We ran r2SCAN+rVV10 on alpha-dicesium molybdate (Pnma) and found that its shear modulus is 11 GPa and its Young's modulus is 29 GPa.
When SnGeO4 (P21/c) is calculated with r2SCAN, the shear modulus is 118 GPa and the Young's modulus is 302 GPa.
We ran r2SCAN+rVV10 on orthorhombic indium(I) tetrafluoroborate (InBF4) (Pnma) and found that its shear modulus is 5 GPa and its Young's modulus is 15 GPa.
When monoclinic NaV2O4 (C2/c) is calculated with r2SCAN+U, the shear modulus is 40 GPa and the Young's modulus is 103 GPa.
We ran PBEsol on rhombohedral V5Ga2C3 (R-3m) and found that its shear modulus is 146 GPa and its Young's modulus is 355 GPa.
We ran r2SCAN on tetragonal Mg2HgZnS4 (I-42m) and found that its shear modulus is 22 GPa and its Young's modulus is 59 GPa.
We ran r2SCAN on SrMg5P4 (P-3m1) and found that its shear modulus is 35 GPa and its Young's modulus is 88 GPa.
When monoclinic Al16CrSn7O32 (Cm) is calculated with r2SCAN, the shear modulus is 39 GPa and the Young's modulus is 100 GPa.
When monoclinic BiICl2 (C2/m) is calculated with r2SCAN+rVV10, the shear modulus is 5 GPa and the Young's modulus is 14 GPa.
When orthorhombic Rh6AuIn5 (Cmmm) is calculated with r2SCAN, the shear modulus is 69 GPa and the Young's modulus is 182 GPa.
When cubic Ti3SiC (Pm-3m) is calculated with r2SCAN, the shear modulus is 41.3 GPa and the Young's modulus is 115 GPa.
We ran LDA on tetragonal Hg4CdSe5 (I-4m2) and found that its shear modulus is 15 GPa and its Young's modulus is 42 GPa.